crystal; system; theory; remark; TS energy shift, covered minus clean surface, gas-referenced [eV]
reaction Ru(C2H5)Cp(CO)2* → Ru(cyclo[CCHCHCHCH])(C2H5)(CO)2* + H* on Ru(10-15) precovered with 1.8 (Cp) per nm²; 1.69 nm² cell; r²SCAN+rVV10//rev-vdW-DF2; "the same calculation in rev-vdW-DF2 missed its lab check on clean surfaces' barriers; it binds differently on the clean surface"; 0.19
the reaction BH3* → BH2* + H* on Rh(111) precovered with 1.3 hfac per nm²; 1.57 nm² cell, hfac: hexafluoroacetylacetonate; r²SCAN+rVV10//rev-vdW-DF2; "the same calculation in rev-vdW-DF2 missed its lab check on clean surfaces' barriers; the slab's lower magnetic state isn't used; the clean surface's cell may differ in width"; 0.03
the reaction Ir(EtCp)(chd)* + O* → Ir(cyclo[CH2CHCHCHCHCH])(EtCp)* + OH* on Ir(211) precovered with 7.7 O per nm²; 1.82 nm² cell, chd: 1,3-cyclohexadiene; r²SCAN+rVV10//rev-vdW-DF2; "the same calculation in rev-vdW-DF2 missed its lab check on clean surfaces' barriers; the clean surface's cell may differ in width; it binds differently on the clean surface"; 3.48
bond-breaking step HCOOH* → HCO* + OH* on Mo(321) with a pre-adsorbed PhEt layer of 1.2 nm⁻²; 1.67 nm² cell, PhEt: ethylbenzene; optB88-vdW//rev-vdW-DF2; "the same calculation in rev-vdW-DF2 missed its lab check on clean surfaces' barriers; the clean surface's cell may differ in width"; -0.10